Simulation summary

Formula	Method	Remark	Result
individual Os atom on the (111) surface of Pt	transition-state theory on RPBE with r²SCAN+rVV10's prefactor	the same calculation in r2SCAN+rVV10 missed its lab check on barriers	hop frequency per pathway in the easiest direction at 25 °C 2.4e+06 s⁻¹; hop frequency per pathway in the easiest direction at 100 °C 4.1e+07 s⁻¹; hop frequency per pathway in the easiest direction at 250 °C 1e+09 s⁻¹; hop frequency per pathway in the easiest direction at 400 °C 6e+09 s⁻¹
one Mo adatom on strained Ta(110) (εxx = εyy = +1.5%)	transition-state theory on RPBE with r²SCAN+rVV10's prefactor	not checked against measurements	hop frequency per pathway in the easiest direction at 25 °C 16 s⁻¹; hop frequency per pathway in the easiest direction at 100 °C 3000 s⁻¹; hop frequency per pathway in the easiest direction at 250 °C 1.1e+06 s⁻¹; hop frequency per pathway in the easiest direction at 400 °C 3e+07 s⁻¹
single Au adatom on bare rutile TiO2(110)	transition-state theory on r²SCAN+rVV10	this method missed its lab check on barriers; depends on the slab's thickness	hop frequency per pathway in the easiest direction at 25 °C 3.7e+08 s⁻¹; hop frequency per pathway in the easiest direction at 100 °C 2.1e+09 s⁻¹; hop frequency per pathway in the easiest direction at 250 °C 1.5e+10 s⁻¹; hop frequency per pathway in the easiest direction at 400 °C 4.4e+10 s⁻¹
single Ru adatom on Mo(110) with 0.25 ML Cu substituted into the top layer	transition-state theory on PBEsol with r²SCAN+rVV10's prefactor	not checked against measurements; the added element's arrangement is assumed	hop frequency per pathway in the easiest direction at 25 °C 1.2e-05 s⁻¹; hop frequency per pathway in the easiest direction at 100 °C 0.034 s⁻¹; hop frequency per pathway in the easiest direction at 250 °C 290 s⁻¹; hop frequency per pathway in the easiest direction at 400 °C 44000 s⁻¹
single Ir adatom on a MoTe2 monolayer	transition-state theory on HSE06//r²SCAN+rVV10	the same calculation in r2SCAN+rVV10 missed its lab check on barriers; the prefactor is assumed, and may be tenfold off	hop frequency per pathway in the easiest direction at 25 °C 3.2e-07 s⁻¹; hop frequency per pathway in the easiest direction at 100 °C 0.0030 s⁻¹; hop frequency per pathway in the easiest direction at 250 °C 110 s⁻¹; hop frequency per pathway in the easiest direction at 400 °C 40000 s⁻¹
one Mn adatom on strained Ru(0001) (εxx = εyy = +1.5%)	transition-state theory on r²SCAN+rVV10	not checked against measurements	hop frequency per pathway in the easiest direction at 25 °C 2.3e+09 s⁻¹; hop frequency per pathway in the easiest direction at 100 °C 9.3e+09 s⁻¹; hop frequency per pathway in the easiest direction at 250 °C 4.5e+10 s⁻¹; hop frequency per pathway in the easiest direction at 400 °C 1.1e+11 s⁻¹
isolated Cr adatom on the 4H SiC(0001) surface in which each top Si atom carries a single H	transition-state theory on PBEsol with r²SCAN+rVV10's prefactor	the same calculation in r2SCAN+rVV10 missed its lab check on barriers; only a scale, as the barrier is under 3 kT	hop frequency per pathway in the easiest direction at 250 °C 1.1e+11 s⁻¹; hop frequency per pathway in the easiest direction at 400 °C 1.8e+11 s⁻¹
individual Y atom on the (100) surface of Rh	transition-state theory on RPBE with r²SCAN+rVV10's prefactor	the same calculation in r2SCAN+rVV10 missed its lab check on barriers	hop frequency per pathway in the easiest direction at 25 °C 19000 s⁻¹; hop frequency per pathway in the easiest direction at 100 °C 750000 s⁻¹; hop frequency per pathway in the easiest direction at 250 °C 5.2e+07 s⁻¹; hop frequency per pathway in the easiest direction at 400 °C 5.4e+08 s⁻¹
a single Cu adatom on Al(111) with Pd in a quarter of its top layer	transition-state theory on PBEsol with r²SCAN+rVV10's prefactor	not checked against measurements; a lower route may have been missed; a lower site may have been missed; the adatom is metastable, as it's lower once it enters or rearranges the surface; the adatom is partly embedded, or the surface buckles under it; probably depends on the cell's size; the added element's arrangement is assumed	hop frequency per pathway in the easiest direction at 25 °C 0.076 s⁻¹; hop frequency per pathway in the easiest direction at 100 °C 45 s⁻¹; hop frequency per pathway in the easiest direction at 250 °C 64000 s⁻¹; hop frequency per pathway in the easiest direction at 400 °C 3.6e+06 s⁻¹
individual Ge atom on the (110) surface of Cu	transition-state theory on r²SCAN+rVV10	this method missed its lab check on barriers	hop frequency per pathway in the easiest direction at 25 °C 1.3e+07 s⁻¹; hop frequency per pathway in the easiest direction at 100 °C 1.5e+08 s⁻¹; hop frequency per pathway in the easiest direction at 250 °C 2.4e+09 s⁻¹; hop frequency per pathway in the easiest direction at 400 °C 1.1e+10 s⁻¹